SrCa2MgAu4 (R-3m), (10-10) surface, 5.7 Å film by PET-OMAD-S (machine-learned potential) -> specific surface energy 0.67 J m⁻²